When Ag_Mo in scheelite-type BaMoO₄ (sublattice concentration 1/4) is calculated with r2SCAN meta-GGA, the computed gap between filled and empty levels is 0.520 eV. When In₃TiZr₄(100) in I4/mmm (10.8 Å slab) is calculated with r2SCAN meta-GGA, the mean distance to the nearest neighbour is 3.027 Å, the distance between the film's outermost nuclei is 8.947 Å and the shortest distance between two atoms is 2.908 Å. When Cd_Mg (13-fold site) in CuMg₃Sc₄ in P4/mmm (sublattice concentration 1/12) is calculated with r²SCAN+D3(BJ), the density of states within about 0.4 eV of the Fermi level is 0.873 states/eV per atom. We ran r2SCAN meta-GGA on neutral Oᵢ in SScTe in Cmcm (36 atoms/cell) and found that its largest shift of a host atom is 0.480 Å. When AlCuSSe in Cc is calculated with HISS, the computed band gap is 3.28 eV. When SiTiZr in I4/mmm is calculated with r2SCAN meta-GGA, the lattice constant a is 3.778 Å, the lattice constant c is 14.76 Å, the density is 5.271 g/cm³, the mean distance to the nearest neighbour is 2.710 Å and the shortest distance between two atoms is 2.672 Å. We ran r2SCAN meta-GGA on As₂LaPd₇(100) in I4/mmm (4.1 Å slab) (remark: doubtful) and found that its density of states within about 0.2 eV of the Fermi level is 0.626 states/eV per atom. We ran HSE06 hybrid DFT on Bi2Se3 in P21/m and found that its shortest distance between two atoms is 2.810 Å. When Co₅FeGa₆(001) in Immm (6.0 Å slab) is calculated with HSE06 hybrid DFT, the net moment is 0.90 μB/atom. When La₄Pd₂Sn₅(110) in C2/m (4.3 Å slab) is calculated with SOGGA, the density of states within about 0.2 eV of the Fermi level is 0.931 states/eV per atom. We ran HSE06 hybrid DFT on neutral V_U in Li₂N₂U in P3̄m1 (30 atoms/cell) and found that its density of states within about 0.4 eV of the Fermi level is 0.129 states/eV per atom, its spin polarisation near the Fermi level is 93.88 %, its net spin moment of the cell is 6 μB and its largest spin moment on one atom is 1.565 μB. When a neutral As vacancy in InGa3P3As in Amm2 (32-atom cell) is calculated with AM05 (remark: doubtful: the moment doesn't fit the electron count, so bands are partly filled on this k-mesh), the net spin moment of the cell is 0.596 μB and the largest spin moment on one atom is 0.073 μB.